First-principles data

Formula, Case, Method, Remark, Result
InGaZnO4 (R3m) with Ta on 11.1% of the Ga sites (1.4×10²¹ cm⁻³), "crystal with Ga and Zn in separate layers, periodic array of neutral dopants, at the undoped r2SCAN lattice, no spin-orbit coupling", HSE06 on r²SCAN geometries, not checked against measurements, penetration of the Fermi level into the conduction band 1.914 eV
3C-SiC (F-43m) with P on 3.7% of the Si sites (1.8×10²¹ cm⁻³), "periodic array of neutral dopants, at the undoped r2SCAN lattice, no spin-orbit coupling", DFT-r2SCAN, not checked against measurements, "EF − EC (rigid-band approximation, undoped host at the same electron concentration) 0.711 eV; D(EF) for rigid bands of the pure host at matched electron density 4.3e+21 per eV per cm³"
"Te-substituted 3C-SiC (F-43m, 0.926% of the C sublattice, dopant concentration 4.5×10²⁰ cm⁻³)", "neutral dopants arranged periodically, fixed undoped r2SCAN cell, without spin-orbit interaction", LAK on r²SCAN geometries, not checked against measurements, εF − εc for the undoped host with a jellium background at matched electron concentration 0.457 eV
P6₃mc phase of GaN with 2.08% of its nitrogen atoms replaced by tellurium (9.2×10²⁰ cm⁻³), "neutral dopants arranged periodically, fixed undoped r2SCAN cell, without spin-orbit interaction", TASK on r²SCAN geometries, not checked against measurements, "EF − EC (rigid-band approximation, undoped host at the same electron concentration) 1.155 eV; D(EF) for rigid bands of the pure host at matched electron density 1.6e+21 per eV per cm³"